Calculations on AgIn₃P₂Te₂ [P4̄m2] with LDA yield an atomic volume of 28.2 Å³ per atom.
With HSE06, we obtain for Rb₂CdF₂I₂ [I4/mmm] an atomic volume of 30.0 Å³ per atom.